{"compound": "(11-20)-oriented VNbN2 surface", "space_group": "P3m1, trigonal", "system": "9.3 Å thick layer", "method": "PBEsol", "average DOS within approximately ±0.2 eV of the Fermi level [states/eV per atom]": 0.755}
{"compound": "NbNiAl2", "space_group": "I-4m2", "system": "(100) surface, 7.6 Å film", "method": "PBE", "average DOS within approximately ±0.2 eV of the Fermi level [states/eV per atom]": 0.901}
{"compound": "(110)-oriented BaMg2N2 surface", "space_group": "P2/m, monoclinic", "system": "8.0 Å thick layer", "method": "r²SCAN+D4", "average DOS within approximately ±0.2 eV of the Fermi level [states/eV per atom]": 0.151}
{"compound": "(010)-oriented TaNbW2O8 surface", "space_group": "Cmm2, orthorhombic", "system": "7.0 Å thick layer", "method": "r2SCAN", "average DOS within approximately ±0.2 eV of the Fermi level [states/eV per atom]": 0.449}
{"compound": "rock-salt YSe", "space_group": "Fm-3m", "system": "(001) surface, 14.2 Å film", "method": "PBEsol", "average DOS within approximately ±0.2 eV of the Fermi level [states/eV per atom]": 0.440}
{"compound": "LaGa2", "space_group": "P6/mmm, hexagonal", "method": "r²SCAN+D3(BJ)", "average DOS within approximately ±0.2 eV of the Fermi level [states/eV per atom]": 0.453, "mean carrier speed at the Fermi energy [10⁵ m/s]": 5.198}
{"compound": "CuSnO2", "space_group": "P4mm, tetragonal", "system": "two-dimensional crystal, number of layers: 5", "method": "PBE+D3(BJ)", "remark": "doubtful", "average DOS within approximately ±0.2 eV of the Fermi level [states/eV per atom]": 0.437}
{"compound": "molybdenum digermanide (MoGe2)", "system": "slab model of the (001) surface, roughly 12 Å in thickness, outermost Ge sites occupied by Si", "method": "LDA", "average DOS within approximately ±0.2 eV of the Fermi level [states/eV per atom]": 0.537}
{"compound": "AuIn2", "system": "slab model of the (110) surface, roughly 9 Å in thickness, outermost Au sites occupied by Li", "method": "WC", "average DOS within approximately ±0.2 eV of the Fermi level [states/eV per atom]": 0.494}
{"compound": "LaNiBN", "space_group": "P4/nmm, tetragonal", "method": "PBEsol", "average DOS within approximately ±0.2 eV of the Fermi level [states/eV per atom]": 0.437}
{"compound": "(100)-oriented TiNbO4 surface", "space_group": "I-4m2, tetragonal", "system": "3.9 Å thick layer", "method": "BLYP", "average DOS within approximately ±0.2 eV of the Fermi level [states/eV per atom]": 0.389}
{"compound": "CsCl-type SiRu", "space_group": "Pm-3m", "system": "(110) surface, 10.3 Å film", "method": "PBEsol", "average DOS within approximately ±0.2 eV of the Fermi level [states/eV per atom]": 0.356}